First-principles data

formula  space group  case  theory  result  experiment
Ruddlesden–Popper Sr3V2O7  I4/mmm  Sc substituting for Sr (9-fold site), 1 in 12  DFT-r2SCAN  DOS within ~0.4 eV of EF 0.218 states/eV per atom; electron spin polarization in an energy window around EF 93.80 %; cell spin magnetic moment 9 μB; highest spin moment of any atom 1.028 μB  -
SrRuSi3  I4mm  (100) surface, 6.3 Å film  DFT-HSE06  calculated band gap 0.00 eV  -
BiSbSeTe2  -  sheet  DFT-HSE06  calculated width of the largest electronic gap close to EF 1.047 eV; calculated gap between the highest occupied and lowest unoccupied levels 1.047 eV  -
(010) CaMgAuIn surface  Cmc21, #36  5.2 Å thin film  PET-OMAD-S (machine-learned potential)  γ_surf 0.71 J/m2  -
RbNaMg2P2  P4mm, #99  Ba_Rb defect, sublattice concentration 1/8  PET-OMat-S (machine-learned potential)  substitution energy -0.84 eV  -
Rh3Ga2S2  R-3m, #166  -  DFT-PBEsol  DOS within ~0.4 eV of EF 0.406 states/eV per atom; Voigt–Reuss–Hill shear modulus 63.10 GPa; VRH-averaged elastic modulus E 163.0 GPa; elastic stiffness coefficient c11 237.7 GPa; elastic stiffness coefficient c12 87.41 GPa; elastic stiffness coefficient c13 81.09 GPa  -
Mg2SiO4  P-3m1, #164  -  DFT-HSE06  calculated band gap 6.66 eV  Mg2SiO4 (forsterite, olivine, Pnma): band gap = 8.8 eV (approximate)
Mn2Ni10AlGa3  Amm2, #38  -  DFT-PBEsol  DOS within ~0.4 eV of EF 0.778 states/eV per atom; electron spin polarization in an energy window around EF 8.89 %; highest spin moment of any atom 3.289 μB; enthalpy of mixing ΔH_mix from the I4/mmm end members MnNi5Ga2 and MnNi5Al2 -2.398 meV/atom  -